Computed values

Task: estimate the r2SCAN meta-GGA result for a P substitutional on Se (P_Se) in 2H-WSe2 (space group P63/mmc) (2H polytype, at the measured lattice, charge -1, C3v symmetry, local vibrational mode: the highest of 2).
Answer: mode frequency (harmonic) 386 cm-1

Q: What does r2SCAN+rVV10 give for a short-circuited CoSi2(111)/Al0.86B0.14N(0001)/CoSi2(111) capacitor with a wurtzite film and Si-terminated electrodes (8 cation planes thick, ordered alloy with zigzag chains of the rarer cation, fluorite-type CoSi2 strained to fit the film, abrupt single-domain model, at the interface that the polarization points toward) (remark: not checked against measurements; the electrode is strained by up to 7.1%; an electrode reconstructed)?
A: The interfacial separation (outermost film cations to first electrode plane) is 2.34 Å, the buckling of the interfacial electrode plane is 0.10 Å, the total Bader charge in the interface-side half of the electrode slab is -4.98 e/nm², the mean QTAIM charge of the outermost N atoms in the film is -2.37 e and the maximum height of the film's N atoms above its outermost cation plane is -0.47 Å.

Task: estimate the harmonic transition-state theory on rev-vdW-DF2 result for on-surface decomposition of Al(N(CH3)2)3F* to Al(N(CH3)2)3* and F* on D0₂₃ ZrAl3(110) with Al termination (remark: this method missed its lab check on barriers).
Answer: log10 k_fwd (s⁻¹) at 200 °C 8.7, log10 k_fwd (s⁻¹) at 300 °C 9.6, log10 k_fwd (s⁻¹) at 400 °C 10.2 and base-10 logarithm of the per-site reverse rate constant in s⁻¹ at 300 °C and unit coverages 6.3

Task: estimate the TASK result for the Cl-decorated V_O near the interface of SiO2 on Si0.75Ge0.25(001) strained to match Si (distance from interface 1 into the Si0.75Ge0.25: 0.3 Å) (remark: one site in one model; a metastable level in HSE06; the same calculation in HSE06 missed its lab check).
Answer: E(+1/0) − EV, with EV of Si0.75Ge0.25 0.65 eV and E(0/-1) − EV, with EV of Si0.75Ge0.25 0.29 eV

Task: estimate the r2SCAN+rVV10 result for a bilayer van der Waals heterostructure of MgBr2 on ZrSe2 in the antiparallel AbC AcB configuration (registry given bottom first, anions in caps, strained to a shared lattice constant a) (remark: not checked against measurements).
Answer: spacing of the atomic planes bounding the van der Waals gap 3.232 Å, potential step ΔV (upper minus lower vacuum) 120.7 mV, rigid-layer shear (C) mode frequency 15.1 cm-1, rigid-layer LBM frequency 30.9 cm-1 and bottom-to-top interlayer electron transfer Δn -2.81 ×10¹² cm⁻²

Task: estimate the DFT (PBEsol) result for a Fe interstitial defect (Fe_i) in cubic diamond (C) (q = +2) (remark: from a small supercell, whose images affect the defect strongly).
Answer: on-site force constant of Fe along the softest direction 51.7 eV/Å², intermediate principal on-site spring constant k_mid of iron 53.3 eV/Å² and maximum principal value of the onsite force-constant tensor Φii of the iron atom 53.3 eV/Å²

Task: estimate the rev-vdW-DF2 result for Al(CH3)2* + Ti(CH3)Cl3* → Al(CH3)2Cl* + Ti(CH3)Cl2* on Al3Ti(110) (Al termination) (remark: this method puts whole depositions too far uphill; an adsorbate has partly split).
Answer: surface reaction energy ΔE, each adsorbate in its own cell 0.45 eV

Q: What does PBEsol (partly with r2SCAN force constants) + T-matrix and Boltzmann transport give for Ni on a lattice site (Ni_Ge) in diamond-cubic Ge (space group Fd-3m) (neutral, defect concentration 1 × 10²⁰ cm⁻³) (remark: the same calculation in r2SCAN missed its lab check; rough, as its electronic state depends on the k-points; the host's gap nearly or wholly closes in this functional; rough, as an atom is too loosely held to be harmonic; the force constants are rough)?
A: The ⟨τph-def⁻¹⟩ at 0.5 THz (mass difference only) is 0.00051 ns⁻¹, the ⟨τph-def⁻¹⟩ at 1 THz (mass difference only) is 0.0095 ns⁻¹, the ⟨τph-def⁻¹⟩ at 1.5 THz (mass difference only) is 0.081 ns⁻¹, the ⟨τph-def⁻¹⟩ at 2 THz (mass difference only) is 0.63 ns⁻¹, the ⟨τph-def⁻¹⟩ at 3 THz (mass difference only) is 1.6 ns⁻¹ and the ⟨τph-def⁻¹⟩ at 4 THz (mass difference only) is 0.34 ns⁻¹.

Task: estimate the r2SCAN+rVV10 result for wurtzite AlN alloyed with Mg and Ge at 25% and 25% of the cation sites, respectively (stress-free, one Al24Mg12Ge12N48 SQS, homogeneous ferroelectric reversal along the path through the layered-hexagonal nonpolar reference).
Answer: average displacement of the anions with respect to the cations 1.205 Å and anion effective charge Z_eff averaged over its displacement -2.99 e

Q: What does LC-ωPBE-D3(BJ)/SMD//B3LYP-D4 give for Si-Cl bond cleavage in Si(SiH3)3-Cl (cluster model of halogen-etched Si) by aqueous HF2⁻ (associative attack at 1 molar etchant, with 3 more water molecules included explicitly) (remark: this method missed its lab check; the change with temperature is unreliable)?
A: The log10 of the Eyring rate constant per bond (s⁻¹) at 80 °C and 1 M etchant is 7.1.

Task: estimate the r2SCAN+rVV10//rev-vdW-DF2 result for H2 adsorbed on Al/Ir-terminated IrAl(110) precovered with 8.8 CH3 per nm² (1.02 nm² cell) (remark: the same calculation in rev-vdW-DF2 missed its lab check on clean surfaces).
Answer: energy of adsorption (negative = exothermic) -0.05 eV

Task: estimate the rev-vdW-DF2//r2SCAN+rVV10 result for the etch reaction SnF4(s) + THF(g) → SnF4(THF)(g) of crystalline SnF4 (space group I4/mmm) (remark: only r2SCAN+rVV10 has a lab check's verdict).
Answer: overall reaction energy, normalized per atom removed 0.49 eV

Task: estimate the RPBE//rev-vdW-DF2 result for the reaction CH3OH* → CH3O* + H* on Mo(110) precovered with 2.9 (CH3)3CN per nm² (1.75 nm² cell).
Answer: Ea,rev (from separately adsorbed products) 1.60 eV

Task: estimate the r2SCAN+rVV10 on rescaled r2SCAN geometries result for N at a vacancy trap on the Ru sublattice of RuO2 (space group P42/mnm) (N with 1 O neighbours, one O atom relocated onto the Ru sublattice, energy includes vacancy creation, N sourced from NH3 with H2 evolved, removed Ru to its pure element) (remark: not checked against measurements; run without spin, though r2SCAN would give the crystal moments).
Answer: solution energy without ZPE correction 5.97 eV and impurity solution energy after r2SCAN zero-point correction 5.59 eV

Task: estimate the PBE0-D3(BJ)//ωB97X-D3(BJ) result for the gas-phase reaction SiH2INH2 + NH3 → SiH2(NH2)2 + HI (remark: the same calculation in ωB97M-V missed its lab check on activation energies; a lower saddle may exist).
Answer: singlet TS enthalpy at 298 K with respect to the isolated reactants (step 2 of 2) -0.5 kJ mol⁻¹

Task: estimate the rev-vdW-DF2 result for a bilayer of GaSe-type GaInS2 (S-Ga-In-S from the bottom) on SnS2 in AbC CaaC stacking (registry given bottom first, anions in caps, strained to a shared lattice constant a) (remark: not checked against measurements).
Answer: energy relative to AbC AbbA stacking 79.30 meV per unit cell, spacing of the atomic planes bounding the van der Waals gap 3.713 Å and potential step ΔV (upper minus lower vacuum) -334.2 mV

Task: estimate the HSE06 hybrid DFT result for the Si–vacancy complex (Si_Hf–V_O) in ordered Hf0.5Zr0.5O2 (space group Pc) (O site, CN = 2 Hf + 1 Zr, ⟨d⟩ = 2.11 Å, M = 1 μB (q = -1) and 0 μB (q = -2)) (remark: it has rearranged away from the named sites; such barriers missed their lab check, and real ones can be far lower).
Answer: classical barrier for electron capture at charge state -1 (configuration-coordinate diagram) 0.00 eV and Marcus barrier for conduction-band electron capture by the -1 charge state 0.01 eV

Q: What does HSE06//r2SCAN+rVV10 give for the removal of one surface atom as H2O(g) on 4.4 HF/nm² adsorbed on fluorinated α-Al2O3(0001) with an initial bridging-F coverage of 15.3 nm⁻² (in-plane supercell area: 1.37 nm2) (remark: not checked against measurements; a rebuilt layer, which a real surface needn't reach; an upper bound)?
A: The E_removal (easiest site found, any ligands from the surface) is 1.37 eV.

Q: What does HSE06 hybrid DFT give for a Cr substitutional on Ti (Cr_Ti) in tetragonal SrTiO3 (charge -1, spin 3/2, about C1 symmetry, nucleus: O with 1 Ti at 1.90 Å, 1 Cr at 1.97 Å and 3 Sr at 2.65 to 2.75 Å, 1.97 Å from the atom with the most spin, mean of 3 alike) (remark: some of the distortion may be the host's own; its structure isn't quite that of the measured centre)?
A: The ¹⁷O Fermi contact term is 2.98 MHz, the anisotropic ¹⁷O hyperfine coupling constant b (A∥ = a + 2b) is 1.05 MHz, the ¹⁷O quadrupole coupling constant is -2.12 MHz, the nuclear quadrupole coupling asymmetry η is 0.04, the local spin population from Voronoi analysis is 0.024 electrons and the atomic s spin population ρs (PAW sphere) is -0.001 electrons.

Q: What does HISS give for the La–Cu complex (La_Hf–Cu_i) in monoclinic HfO2 (total spin moment of 0 μB in the 0 charge state and 1 μB in the -1 charge state, with a metastable structure in the 0 charge state) (remark: one charge is never the lowest (negative U); from an extrapolated curve; such barriers missed their lab check, and real ones can be far lower)?
A: The classical barrier for electron capture at charge state 0 (configuration-coordinate diagram) is 0.07 eV and the Marcus barrier for conduction-band electron capture by the 0 charge state is 0.08 eV.

Q: What does r2SCAN meta-GGA give for a Ga atom (bonded to 4 O; 3.81 Å from the defect) at an O vacancy holding one H (charge +1; as H on metal; the missing O was bonded to 2 Ga and 1 Zn; nearest metals Ga at 2.1 Å, Zn at 2.4 Å, Ga at 2.5 Å, Ga at 2.6 Å and Zn at 3.2 Å) in a-Ga-Zn-O (cation ratio Ga:Zn = 2:1) (remark: not checked against measurements; a learned potential made the glass; without the cell's charged background, about 0.2 eV higher per unit of positive charge; with the core hole its sign may differ)?
A: The initial-state ΔBE(Ga 1s) vs. the Ga mean in the defect-free film is 0.00 eV and the Ga 1s binding energy shift in the initial-state approximation, relative to the same atom without the defect is 0.05 eV.

Task: estimate the LAK on r2SCAN geometries result for an H atom (neighbours Ga at 1.61 Å (which has 3 O), In at 2.09 Å (5 O); nearest O at 2.52 and 2.66 Å) at an O vacancy holding one H (charge +1; as H on metal; the missing O was bonded to 2 In and 1 Ga; nearest metals Ga at 1.9 Å, In at 2.3 Å, In at 2.6 Å, In at 3.2 Å and In at 3.4 Å) in a-In-Ga-O (cation ratio In:Ga = 2:1) (remark: such values missed their lab check, which had only other elements; a learned potential made the glass).
Answer: ²H quadrupolar coupling constant (C_Q) 0.075 MHz and asymmetry parameter of the nuclear quadrupole interaction 0.23

Task: estimate the LAK on r2SCAN geometries result for an O atom (bonded to 2 In, 1 Ga and 1 Zn; 3.98 Å from the defect) at interstitial H (charge +1; as a hydroxyl; nearest metals Zn at 2.3 Å, Zn at 2.6 Å, In at 2.7 Å, Ga at 2.7 Å and Zn at 2.7 Å) in amorphous InGaZnO4 (cooled at 270 K/ps) (remark: such values missed their lab check; a learned potential made the glass).
Answer: C_Q(¹⁷O) -1.93 MHz

Task: estimate the DD-PBE0 on HSE06 geometries result for the Li–vacancy complex (Li_Ga–V_O) in monoclinic Ga2O3 (charge -1, spin 1/2, on the O site with 3 Ga at a mean 1.91 Å and the Ga site with 6 O at a mean 2.00 Å, about C1 symmetry, nucleus: O with 3 Ga at 1.84 to 1.94 Å, 1.86 Å from the atom with the most spin) (remark: this charge is never the stable one).
Answer: ¹⁷O Fermi contact term -57.7 MHz, anisotropic ¹⁷O hyperfine coupling constant b (A∥ = a + 2b) -11.8 MHz, ¹⁷O quadrupole coupling constant 6.66 MHz and local spin population from Voronoi analysis 0.071 electrons